Computed values

At the r²SCAN + spin-orbit coupling level, mobile electrons in 27R-SiC shows a Seebeck coefficient at 300 K (doping 1e+18 per cm³) of -485 μV/K, a Seebeck coefficient at 300 K (doping 1e+19 per cm³) of -290 μV/K, a Seebeck coefficient at 300 K (doping 1e+20 per cm³) of -113 μV/K and a Seebeck coefficient at 300 K (doping 1e+21 per cm³) of -31 μV/K.

At the HSE06 + spin-orbit coupling level, holes in Ca11Si4O18S [I4/mmm] (remark: The holes are so heavy that they may hop rather than move in bands, which the calculation assumes) shows a Seebeck coefficient at 300 K (doping 1e+18 per cm³) of 756 μV/K, a Seebeck coefficient at 300 K (doping 1e+19 per cm³) of 558 μV/K, a Seebeck coefficient at 300 K (doping 1e+20 per cm³) of 359 μV/K and a Seebeck coefficient at 300 K (doping 1e+21 per cm³) of 159 μV/K.